First-principles data

| Formula | System | Functional | Remark | Quadrupole coupling C_Q of ¹¹⁵In [MHz] | Field-gradient asymmetry η |
|---|---|---|---|---|---|
| amorphous InGaZnO4 (cooled at 270 K/ps) | In atom (with a share of the trapped electrons; neighbours O at 2.15, 2.22 and 2.33 Å; nearest metal Zn at 3.01 Å; 2.03 Å from the defect) at an O vacancy holding one H (charge -1; as H on metal; the missing O was bonded to 2 In and 1 Ga; nearest metals Zn at 1.7 Å, In at 2.0 Å, In at 2.5 Å, Zn at 3.0 Å and Ga at 3.5 Å) | LAK on r2SCAN geometries | such values missed their lab check, which had only other elements; a learned potential made the glass; it may ionize in a larger cell; metals trap two of the electrons, and in HSE06 such forms are almost never as stable as charge +1 | 237 | 0.72 |